First-principles data

Crystal, Case, Functional, Remark, Result
amorphous oxide of In and Ga in the atomic ratio 1:2, "O atom (bonded to 3 Ga at 1.85 to 1.99 Å), defect-free quenched configuration #3", r²SCAN, such values missed their lab check; a learned potential made the glass, ¹⁷O quadrupolar coupling constant C_Q 4.51 MHz; EFG tensor asymmetry 0.40
amorphous oxide of In and Ga in the atomic ratio 2:1, "O atom (bonded to 2 In and 1 Ga; 3.09 Å from the defect) at interstitial H (charge +1; as a hydroxyl; nearest metals Ga at 2.4 Å, In at 2.6 Å, Ga at 2.9 Å, In at 2.9 Å and In at 3.1 Å)", LAK on r2SCAN geometries, such values missed their lab check; a learned potential made the glass, ¹⁷O quadrupolar coupling constant C_Q 4.89 MHz
amorphous phase of In-Ga-Zn-O with 3:2:1 cation stoichiometry, "O atom (bonded to 4 In at 2.13 to 2.32 Å), defect-free quenched configuration #8", r²SCAN, such values missed their lab check; a learned potential made the glass, ¹⁷O quadrupolar coupling constant C_Q 2.52 MHz; EFG tensor asymmetry 0.23
amorphous oxide of Ga and Zn in the atomic ratio 1:2, "O atom (bonded to 1 Ga and 3 Zn; 3.69 Å from the defect) at an O vacancy holding one H (charge +1; as H on metal; the missing O was bonded to 1 Ga and 2 Zn; nearest metals Ga at 1.7 Å, Zn at 1.9 Å, Zn at 3.3 Å, Zn at 3.3 Å and Ga at 3.3 Å)", HSE06 on r2SCAN geometries, such values missed their lab check; a learned potential made the glass, ¹⁷O quadrupolar coupling constant C_Q 2.35 MHz